Calculated properties

PBEsol predicts that V2Ru3Ir3 (P-6m2) has a volume per atom of 13.4 Å³ per atom.